DFT results

DFT-r2SCAN predicts that ZnNi₂ [C2/m, No. 12] has a log moment slope with log volume of 1.64 and a hydrostatic bulk modulus of 183 GPa.
r2SCAN+U predicts that FeZnGe₂O₆ [C2/c, No. 15] has a log moment slope with log volume of 0.02 and a hydrostatic bulk modulus of 97.4 GPa.